{"formula": "SiCl4 on H-terminated Ge(111), all top-layer Ge dangling bonds capped by H", "case": "coverage 0.80 per nm², intact", "xc": "r2SCAN+rVV10", "adsorbate charge state from Bader charge analysis (net charge, electron gain negative) [e]": -0.01, "E_vac(after adsorption) − E_vac(before adsorption) [eV]": -0.05}
{"formula": "Ta(NH2)Cl4 on N-terminated ε-TaN(10-11)", "xc": "rev-vdW-DF2", "remark": "a bond is so stretched that an adsorbate may be little more than its pieces; some starts fell apart, so it may be short-lived", "sum of net atomic Bader charges over the adsorbate [e]": -0.94, "adsorption-induced work function shift Δφ for a surface area of 1.12 nm² per adsorbate [eV]": 0.78, "highest harmonic vibrational frequency of the adsorbate [cm-1]": 3390}
{"formula": "NH3 adsorbed on Ru(0001) precovered with 1.3 dmpd per nm²", "case": "1.59 nm² cell, dmpd: 2,4-dimethylpentadienyl", "xc": "rev-vdW-DF2", "sum of net atomic Bader charges over the adsorbate [e]": 0.10, "work function shift upon adsorption [eV]": -0.33, "highest harmonic vibrational frequency of the adsorbate [cm-1]": 3428}
{"formula": "CH2C(O)CHC(CH2)O adsorbed on the Rh(111) surface", "xc": "rev-vdW-DF2", "sum of net atomic Bader charges over the adsorbate [e]": -0.78, "adsorption-induced work function shift Δφ for a surface area of 1.01 nm² per adsorbate [eV]": -0.39, "highest harmonic vibrational frequency of the adsorbate [cm-1]": 3107}
{"formula": "CH2CHC on the Al-terminated (001) surface of θ-phase CuAl2", "xc": "rev-vdW-DF2", "sum of net atomic Bader charges over the adsorbate [e]": -2.35, "adsorption-induced work function shift Δφ for a surface area of 1.46 nm² per adsorbate [eV]": -0.06, "highest harmonic vibrational frequency of the adsorbate [cm-1]": 3015}
{"formula": "OCHNCHO adsorbed on Cu(111)", "xc": "rev-vdW-DF2", "sum of net atomic Bader charges over the adsorbate [e]": -0.62, "adsorption-induced work function shift Δφ for a surface area of 0.9 nm² per adsorbate [eV]": -0.90, "highest harmonic vibrational frequency of the adsorbate [cm-1]": 2905}
{"formula": "WF2 adsorbed on W(110)", "xc": "rev-vdW-DF2", "sum of net atomic Bader charges over the adsorbate [e]": -0.68, "adsorption-induced work function shift Δφ for a surface area of 1.14 nm² per adsorbate [eV]": -0.22, "highest harmonic vibrational frequency of the adsorbate [cm-1]": 525}
{"formula": "Mo/N-terminated β-Mo2N(001) with adsorbed Mo(HCl)NCl", "xc": "rev-vdW-DF2", "sum of net atomic Bader charges over the adsorbate [e]": -0.77, "adsorption-induced work function shift Δφ for a surface area of 1.08 nm² per adsorbate [eV]": -0.16, "highest harmonic vibrational frequency of the adsorbate [cm-1]": 2779}
{"formula": "SiMe3(NEt2) adsorbed on amorphous SiO2 with 4.1 F per nm²", "case": "coverage 0.69 per nm², intact", "xc": "r2SCAN+rVV10", "remark": "one small patch, and a learned potential made the glass; the surface is metastable, as it has a lower form", "adsorbate charge state from Bader charge analysis (net charge, electron gain negative) [e]": 0.04, "E_vac(after adsorption) − E_vac(before adsorption) [eV]": -0.15}
{"formula": "benzotriazole adsorbed on Si(100)-(2×1), with one OH and one H on each dimer, and every OH on the same side of the row", "case": "coverage 0.85 per nm², intact", "xc": "r2SCAN+rVV10", "adsorbate charge state from Bader charge analysis (net charge, electron gain negative) [e]": 0.05, "E_vac(after adsorption) − E_vac(before adsorption) [eV]": -0.34}
{"formula": "cyclo[C(CHCH3)CHCHCHCHCH] adsorbed on Mo(111)", "xc": "rev-vdW-DF2", "sum of net atomic Bader charges over the adsorbate [e]": -0.88, "adsorption-induced work function shift Δφ for a surface area of 1.2 nm² per adsorbate [eV]": -0.54, "highest harmonic vibrational frequency of the adsorbate [cm-1]": 3093}
{"formula": "GaMe3 adsorbed on fluorinated rutile SnO2(110), with 4.7 terminal F and 4.7 bridging F per nm²", "case": "coverage 0.78 per nm², intact", "xc": "r2SCAN+rVV10", "remark": "partly dissociated, with a bond stretched by over 18%; the gap nearly closes, so it's sensitive to the cell and method; at best metastable, as a reacted form is lower in r2SCAN+rVV10", "adsorbate charge state from Bader charge analysis (net charge, electron gain negative) [e]": 0.90, "E_vac(after adsorption) − E_vac(before adsorption) [eV]": -2.53, "size of the Hirshfeld-partitioned spin moment on the adsorbed species [μ_B]": 0.98}
{"formula": "Al(NMe2)3 adsorbed on bare Co(0001)", "case": "coverage 0.68 per nm², intact", "xc": "r2SCAN+rVV10", "adsorbate charge state from Bader charge analysis (net charge, electron gain negative) [e]": 0.19, "Δφ upon adsorption [eV]": -0.94, "size of the Hirshfeld-partitioned spin moment on the adsorbed species [μ_B]": 0.10}
{"formula": "Ni/Si-terminated NiSi(111) with adsorbed SiF2I", "xc": "rev-vdW-DF2", "sum of net atomic Bader charges over the adsorbate [e]": -0.09, "adsorption-induced work function shift Δφ for a surface area of 1.16 nm² per adsorbate [eV]": 0.12, "highest harmonic vibrational frequency of the adsorbate [cm-1]": 857}
{"formula": "W(OH)Cl4 on Si-terminated tetragonal WSi2(112)", "xc": "rev-vdW-DF2", "remark": "the surface itself rearranges; some starts fell apart, so it may be short-lived", "sum of net atomic Bader charges over the adsorbate [e]": -1.81, "adsorption-induced work function shift Δφ for a surface area of 1.24 nm² per adsorbate [eV]": 0.53, "highest harmonic vibrational frequency of the adsorbate [cm-1]": 3482}
{"formula": "Ir(EtCp) adsorbed on Ir(111)", "xc": "rev-vdW-DF2", "sum of net atomic Bader charges over the adsorbate [e]": 0.30, "adsorption-induced work function shift Δφ for a surface area of 1.03 nm² per adsorbate [eV]": -1.42, "highest harmonic vibrational frequency of the adsorbate [cm-1]": 3156}
{"formula": "SiF4 adsorbed on bare InP(110)", "case": "coverage 0.68 per nm², intact", "xc": "r2SCAN+rVV10", "adsorbate charge state from Bader charge analysis (net charge, electron gain negative) [e]": -0.08, "E_vac(after adsorption) − E_vac(before adsorption) [eV]": -0.07}
{"formula": "pyridine adsorbed on amorphous HfO2 with 6.7 OH per nm²", "case": "coverage 0.84 per nm², intact", "xc": "r2SCAN+rVV10", "remark": "one small patch, and a learned potential made the glass", "adsorbate charge state from Bader charge analysis (net charge, electron gain negative) [e]": 0.04, "E_vac(after adsorption) − E_vac(before adsorption) [eV]": -0.40}
{"formula": "adsorbed BF3 on a fluorinated α-Al2O3 (0001) surface carrying 15.3 bridging F atoms per nm²", "case": "coverage 0.73 per nm², intact", "xc": "r2SCAN+rVV10", "adsorbate charge state from Bader charge analysis (net charge, electron gain negative) [e]": 0.00, "E_vac(after adsorption) − E_vac(before adsorption) [eV]": 0.00}
{"formula": "PO adsorbed on Ru/Si-terminated CsCl-type RuSi(110)", "xc": "rev-vdW-DF2", "sum of net atomic Bader charges over the adsorbate [e]": -0.86, "adsorption-induced work function shift Δφ for a surface area of 0.97 nm² per adsorbate [eV]": 0.23, "highest harmonic vibrational frequency of the adsorbate [cm-1]": 698}
{"formula": "atomic Si adsorbed on Si-terminated CoSi2(111) precovered with 16.1 Si per nm²", "case": "1.49 nm² cell", "xc": "rev-vdW-DF2", "sum of net atomic Bader charges over the adsorbate [e]": 0.25, "work function shift upon adsorption [eV]": -0.24, "highest harmonic vibrational frequency of the adsorbate [cm-1]": 243}
{"formula": "SiH4 adsorbed on bare wurtzite ZnO(10-10)", "case": "coverage 0.75 per nm², intact", "xc": "r2SCAN+rVV10", "remark": "at best metastable, as a reacted form is lower in r2SCAN+rVV10", "adsorbate charge state from Bader charge analysis (net charge, electron gain negative) [e]": 0.05, "E_vac(after adsorption) − E_vac(before adsorption) [eV]": -0.23}
{"formula": "Ni(PF3)4 adsorbed on Al/Ni-terminated NiAl(110) precovered with 4.9 Al(CH3) per nm²", "case": "1.64 nm² cell", "xc": "rev-vdW-DF2", "sum of net atomic Bader charges over the adsorbate [e]": -0.12, "work function shift upon adsorption [eV]": 0.08, "highest harmonic vibrational frequency of the adsorbate [cm-1]": 896}
{"formula": "atomic Ti adsorbed on Si-terminated C54-TiSi2(111)", "xc": "rev-vdW-DF2", "sum of net atomic Bader charges over the adsorbate [e]": 0.96, "adsorption-induced work function shift Δφ for a surface area of 1.36 nm² per adsorbate [eV]": -0.29, "highest harmonic vibrational frequency of the adsorbate [cm-1]": 215}